Computed values

DFT-r2SCAN predicts that near-interfacial V_O defect containing 2 added F atoms, a-Al2O3 on a-InGaZn4O7 (0.2 Å from interface 2 on the amorphous InGaZn4O7 side) (remark: one site in one model; a lower structure may be missing; not checked against measurements) has a binding energy (positive if bound) relative to 2 free F atoms (Fermi level at the VBM of amorphous InGaZn4O7) of 7.57 eV, a binding energy (positive if bound) relative to 2 free F atoms (Fermi level at mid-gap of amorphous InGaZn4O7) of 8.89 eV and a binding energy (positive if bound) relative to 2 free F atoms (Fermi level at the CBM of amorphous InGaZn4O7) of 10.21 eV.
HISS predicts that near-interfacial V_O defect containing 2 added F atoms, a-SiO2 on a-InGaZnO4 (1.3 Å from interface 1 on the amorphous InGaZnO4 side) (remark: one site in one model; a lower structure may be missing; not checked against measurements) has a binding energy (positive if bound) relative to 2 free F atoms (Fermi level at the VBM of amorphous InGaZnO4) of 2.87 eV and a binding energy (positive if bound) relative to 2 free F atoms (Fermi level at mid-gap of amorphous InGaZnO4) of 6.42 eV.
HISS gives near-interfacial V_O defect containing 2 added F atoms, a-HfO2 on a-InGa3Zn2O8 (0.1 Å from interface 2 on the amorphous HfO2 side) (remark: one site in one model; includes a wider rearrangement of the stack; not checked against measurements) a binding energy (positive if bound) relative to 2 free F atoms (charge +1 before and after) of 8.46 eV.
HISS predicts that near-interfacial V_O defect containing 2 added F atoms, a-Al2O3 on a-In3GaZn2O8 (0.4 Å from interface 1 on the amorphous In3GaZn2O8 side) (remark: one site in one model; not checked against measurements) has a binding energy (positive if bound) relative to 2 free F atoms (charge 0 before and after) of 10.25 eV.
HISS predicts that an O vacancy with added 2 F near the interface of amorphous HfO2 on amorphous In2O3 (0.6 Å into the amorphous In2O3 from interface 1) (remark: one site in one model; not checked against measurements) has a binding energy (positive if bound) relative to 2 free F atoms (charge +1 before and after) of 8.21 eV, a binding energy (positive if bound) relative to 2 free F atoms (charge 0 before and after) of 9.61 eV and a binding energy (positive if bound) relative to 2 free F atoms (Fermi level at the CBM of amorphous In2O3) of 9.61 eV.